Calculated properties

| Formula | Case | Method | Remark | ΔEFS of an interstitial solute, bulk NiSi site to TaN fracture surface (negative if bound) [eV] |
|---|---|---|---|---|
| interstitial F at the coincidence interface of Pnma NiSi(010) with Ta-terminated WC-type TaN(0001) | one solute atom per 1.42 nm², matched at 5:19 surface cells, rotated by 7.4°, TaN strained by 3.5% and -3% | r2SCAN | not checked against measurements; an idealized interface, with no sites tried inside the TaN; the host has moments that may be an artifact; the conductor would break within itself first | -5.71 |